DFT results

| Formula | Symmetry | Case | Method | Remark | Result |
|---|---|---|---|---|---|
| O vacancy near the amorphous La2O3/amorphous SiO2 interface | - | at a depth of 5.8 Å in amorphous SiO2 from interface 2, 2-fold coordinated by Si | r2SCAN | one site in one model; includes a wider rearrangement of the stack; not converged with the cell's size; an unsure charge correction; the same calculation in HSE06 missed its lab check | thermodynamic transition level ε(+2/0) relative to the valence band maximum of amorphous La2O3 2.10 eV |
| amorphous Ga-Zn mixed oxide with a molar Ga-to-Zn ratio of 2:1 | - | Zn atom (bonded to 3 O; 3.15 Å from the defect) at an O vacancy (charge 0; the missing O was bonded to 2 Ga and 1 Zn; nearest metals Ga at 1.5 Å, Ga at 1.7 Å, Zn at 2.6 Å, Zn at 3.2 Å and Ga at 3.6 Å) | LAK on r2SCAN geometries | such values missed their lab check; a learned potential made the glass | C_Q (e²qQ/h) of ⁶⁷Zn 52.3 MHz |
| α-Al2O3 | R-3c | zinc-carbon pair (Zn_Al–C_Al), charge -1, spin 1/2, about C1 symmetry, nucleus: Al with 6 O at 1.75 to 2.12 Å, 3.09 Å from the atom with the most spin | r2SCAN on HSE06 geometries | the isotropic part lacks core polarization | isotropic component of the aluminum-27 hyperfine interaction 17.8 MHz; ²⁷Al anisotropic hyperfine constant b (A∥ = a + 2b) 1.54 MHz |
| amorphous phase of Y2Si2O7 | - | one Ne atom, at one cell's bottleneck, in a ring of 3 Y, 2 Si and 5 O atoms, centred 1.42 Å from the nearest atom of the undisturbed glass, closest contact Ne to O 2.32 Å | r2SCAN+rVV10 | a learned potential made the glass; bonds of the glass change | diffusion jump length λ 3.8 angstrom; largest net host-atom displacement for the hop across the barrier 0.3 angstrom; single-hop migration barrier from the shallower site (coarser settings) 0.64 eV; diffusion barrier of that individual hop from its more stable site, with coarser settings 0.79 eV |
| HCHO adsorbed on Mo(110) precovered with 2.9 (CH3)3CN per nm² | - | 1.75 nm² cell | rev-vdW-DF2 | this method missed its lab check on clean surfaces; the clean surface's cell may differ in width | ΔΔE_ads vs. clean surface (positive = weaker binding) 0.24 eV |
| gaseous MoH2I4 | - | - | ωB97X-D3(BJ) | - | electric dipole magnitude 1.85 D |
| oxidation of the Si–H bond in the silicon cluster model Si(SiH3)F2–H by HO2⁻ in aqueous solution | - | 3 additional explicit water molecules, 1 M etchant, stepwise oxidation | r2SCAN-D4/SMD//B3LYP-D4 | this method missed its lab check; the change with temperature is unreliable | common logarithm of the transition-state theory (TST) rate per bond per second in 1 molar etchant at 80 °C 3.5 |
| C | Fd-3m | oxygen-aluminum pair (O_C–Al_C), 0 charge state, S = 1/2, symmetry close to Cs | HSE06 | - | combined contribution of all aluminum atoms to the net spin magnetisation 0.01 electrons; combined contribution of all carbon atoms to the net spin magnetisation 0.90 electrons; combined contribution of all oxygen atoms to the net spin magnetisation 0.09 electrons |
| α-Ga2O3 (R-3c) doped with Hf on 6.25% of the Ga sites (2.6×10²¹ cm⁻³) | - | regularly spaced neutral dopants, constrained to the pristine r2SCAN cell, no SO coupling | r2SCAN | not checked against measurements | EF − EC (undoped host with the same number of electrons in jellium) 1.813 eV |
| amorphous In-Ga oxide (In:Ga = 2:1) | - | O atom (bonded to 3 In; 2.59 Å from the defect) at an O vacancy with one H 4.1 Å away (charge -1; as H on metal; the missing O was bonded to 1 In and 2 Ga; the metals nearest to the vacant site are In at 1.6 Å, In at 1.6 Å, In at 2.9 Å, In at 3.2 Å and Ga at 3.5 Å) | r2SCAN | such values missed their lab check; a learned potential made the glass; metals trap two of the electrons, and in HSE06 such forms are almost never as stable as charge +1 | ¹⁷O quadrupole coupling constant (C_Q) 6.17 MHz; ηQ 0.08 |
| baddeleyite (ZrO2) | - | fluorine-niobium pair (F_i–Nb_Zr), charge -2, spin 1, about C1 symmetry, nucleus: O with 2 Zr at 2.01 to 2.03 Å and 1 Nb at 2.10 Å, 2.1 Å from the atom with the most spin | r2SCAN on HSE06 geometries | - | spin density integrated over the atom's Voronoi cell 0.060 electrons |
| the reaction Hf(NH3)I2* → Hf(NH2)I2* + H* on Hf/N-terminated HfN(100) | - | - | optB88-vdW//rev-vdW-DF2 | the same calculation in rev-vdW-DF2 missed its lab check; the barrier may be too low, as DFT didn't follow the whole path | Ea from the adsorbed reactant 0.63 eV |